DFT-r2SCAN predicts that Ba3BN3 (P212121) has a bulk modulus K of 43 GPa.